Simulation summary

## the first transition state in the aqueous cleavage of the Si-Ge bond of Si(GeH3)(OH)2-GeH3 (a cluster model of SiGe) by F⁻, 4 further explicit waters, etchant at 1 mol/L, associative path; at this point: Si-F forms
B3LYP-D4/C-PCM results
silicon–germanium separation along the bond to the leaving group: 2.433 Å
imaginary frequency (absolute value): 134 cm^-1
d(Si–F) of the forming bond: 2.164 Å
angle of the bond being formed to the leaving-group bond: 176 °